Computed values

KCuNiF6 in R-3m / r2SCAN+U / density 3.92 g cm⁻³
Ti2CN in No. 166 / r2SCAN / density 5.16 g cm⁻³ / formation energy with respect to competing phases -14 meV/atom / cohesive energy Ec 6.94 eV/atom / density of states at the Fermi energy 0.33 per eV per atom
Cs5Cd3Tl10 in Amm2 / r2SCAN+rVV10 / density 7.54 g cm⁻³ / formation energy with respect to competing phases 8 meV/atom / cohesive energy Ec 1.92 eV/atom / density of states at the Fermi energy 0.21 per eV per atom
Ge4P3H7 in No. 146 / r2SCAN / density 2.44 g cm⁻³ / cohesive energy Ec 2.95 eV/atom
(AsCl3)(AsF3) in No. 31 / r2SCAN+rVV10 / density 2.96 g cm⁻³ / formation energy with respect to competing phases 23 meV/atom / cohesive energy Ec 3.17 eV/atom
LiSiN in Cmcm / r2SCAN+rVV10 / density 2.54 g cm⁻³ / formation energy with respect to competing phases 144 meV/atom / cohesive energy Ec 4.61 eV/atom / density of states at the Fermi energy 0.04 per eV per atom
Ca2La2Sb2O in No. 139 / r2SCAN+rVV10 / density 5.15 g cm⁻³ / cohesive energy Ec 4.76 eV/atom / density of states at the Fermi energy 0.423 per eV per atom
TiNbBO in No. 63 / PBE / density 6.48 g cm⁻³ / formation energy with respect to competing phases 106 meV/atom / cohesive energy Ec 6.96 eV/atom / density of states at the Fermi energy 0.39 per eV per atom